{"formula": "amorphous InGaZnO4 (cooled at 270 K/ps)", "case": "O atom (bonded to 1 In, 1 Ga and 2 Zn; 3.66 Å from the defect) at interstitial H (charge -1; as a hydroxyl; nearest metals In at 2.4 Å, In at 2.6 Å, Zn at 2.6 Å, Zn at 2.8 Å and Ga at 2.9 Å)", "xc": "r2SCAN", "remark": "not checked against measurements; a learned potential made the glass; it may ionize in a larger cell; metals trap two of the electrons, and in HSE06 such forms are almost never as stable as charge +1; includes a lasting rearrangement of the glass; without the cell's charged background, about 0.2 eV higher per unit of positive charge; with the core hole its sign may differ", "ΔE_B(O 1s, initial state) with respect to the pristine-film O average [eV]": 0.09, "initial-state O 1s core-level binding energy shift relative to the same atom in the defect-free structure [eV]": -0.01}
{"formula": "amorphous In-Ga-Zn oxide (In:Ga:Zn = 2:3:1)", "case": "O atom (bonded to 2 In and 1 Ga; 3.26 Å from the defect) at an O vacancy holding one H (charge +1; as H on metal; the missing O was bonded to 3 In and 1 Ga; nearest metals In at 2.3 Å, In at 2.4 Å, Ga at 2.4 Å, In at 2.5 Å and Ga at 2.8 Å)", "xc": "r2SCAN", "remark": "not checked against measurements; a learned potential made the glass; without the cell's charged background, about 0.2 eV higher per unit of positive charge; with the core hole its sign may differ", "ΔE_B(O 1s, initial state) with respect to the pristine-film O average [eV]": -0.22, "initial-state O 1s core-level binding energy shift relative to the same atom in the defect-free structure [eV]": -0.08}
{"formula": "amorphous InGaO_x (In/Ga = 1/2)", "case": "O atom (bonded to 1 In and 2 Ga; 3.93 Å from the defect) at interstitial H (charge -1; as a hydroxyl; nearest metals Ga at 2.4 Å, In at 2.6 Å, Ga at 2.7 Å, Ga at 2.8 Å and Ga at 3.1 Å)", "xc": "r2SCAN", "remark": "not checked against measurements; a learned potential made the glass; metals trap two of the electrons, and in HSE06 such forms are almost never as stable as charge +1; includes a lasting rearrangement of the glass; without the cell's charged background, about 0.2 eV higher per unit of positive charge; with the core hole its sign may differ", "ΔE_B(O 1s, initial state) with respect to the pristine-film O average [eV]": 0.30, "initial-state O 1s core-level binding energy shift relative to the same atom in the defect-free structure [eV]": 0.00}
{"formula": "amorphous GaZnO_x (Ga/Zn = 2/1)", "case": "O atom (bonded to 1 Ga and 2 Zn; 2.99 Å from the defect) at an O vacancy holding one H (charge -1; as H on metal; the missing O was bonded to 2 Ga and 1 Zn; nearest metals Ga at 1.6 Å, Zn at 1.8 Å, Ga at 3.1 Å, Zn at 3.4 Å and Ga at 3.5 Å)", "xc": "r2SCAN", "remark": "not checked against measurements; a learned potential made the glass; metals trap two of the electrons; without the cell's charged background, about 0.2 eV higher per unit of positive charge; with the core hole its sign may differ", "ΔE_B(O 1s, initial state) with respect to the pristine-film O average [eV]": -0.41, "initial-state O 1s core-level binding energy shift relative to the same atom in the defect-free structure [eV]": -0.01}
{"formula": "amorphous InZnO_x (In/Zn = 5/1)", "case": "O atom (neighbours In at 2.18 Å (which has 6 O), In at 2.19 Å (5 O), In at 2.21 Å (5 O), In at 2.36 Å (5 O); 3.35 Å from the defect) at an O vacancy holding one H (charge +1; as H on metal; the missing O was bonded to 1 In and 2 Zn; nearest metals Zn at 1.8 Å, Zn at 1.9 Å, In at 2.0 Å, In at 3.2 Å and In at 3.7 Å)", "xc": "r2SCAN", "remark": "not checked against measurements; a learned potential made the glass; without the cell's charged background, about 0.2 eV higher per unit of positive charge; with the core hole its sign may differ", "ΔE_B(O 1s, initial state) with respect to the pristine-film O average [eV]": 0.44, "initial-state O 1s core-level binding energy shift relative to the same atom in the defect-free structure [eV]": 0.33}
{"formula": "amorphous indium gallium zinc oxide with an atomic ratio of In:Ga:Zn = 1:4:1", "case": "O atom (bonded to 1 In and 2 Ga; 3.46 Å from the defect) at an O vacancy (charge 0; the missing O was bonded to 1 In and 2 Ga; nearest metals Ga at 1.3 Å, In at 1.9 Å, Ga at 2.0 Å, Zn at 3.3 Å and Ga at 3.4 Å)", "xc": "r2SCAN", "remark": "not checked against measurements; a learned potential made the glass; with the core hole its sign may differ", "ΔE_B(O 1s, initial state) with respect to the pristine-film O average [eV]": -0.20, "initial-state O 1s core-level binding energy shift relative to the same atom in the defect-free structure [eV]": -0.07}
{"formula": "amorphous GaZnO_x (Ga/Zn = 1/5)", "case": "O atom (bonded to 2 Ga and 1 Zn; 3.37 Å from the defect) at interstitial H (charge +1; as a hydroxyl; nearest metals Zn at 2.4 Å, Zn at 2.6 Å, Zn at 3.1 Å, Ga at 3.1 Å and Zn at 3.1 Å)", "xc": "r2SCAN", "remark": "not checked against measurements; a learned potential made the glass; without the cell's charged background, about 0.2 eV higher per unit of positive charge; with the core hole its sign may differ", "ΔE_B(O 1s, initial state) with respect to the pristine-film O average [eV]": -0.17, "initial-state O 1s core-level binding energy shift relative to the same atom in the defect-free structure [eV]": 0.01}
{"formula": "amorphous indium gallium zinc oxide with an atomic ratio of In:Ga:Zn = 1:3:2", "case": "O atom (bonded to 1 In and 2 Ga; 2.85 Å from the defect) at an O vacancy holding one H (charge +1; as H on metal; the missing O was bonded to 3 Ga; nearest metals Ga at 1.8 Å, Ga at 1.8 Å, Ga at 3.3 Å, Ga at 3.4 Å and Ga at 3.4 Å)", "xc": "r2SCAN", "remark": "not checked against measurements; a learned potential made the glass; without the cell's charged background, about 0.2 eV higher per unit of positive charge; with the core hole its sign may differ", "ΔE_B(O 1s, initial state) with respect to the pristine-film O average [eV]": 0.10, "initial-state O 1s core-level binding energy shift relative to the same atom in the defect-free structure [eV]": -0.35}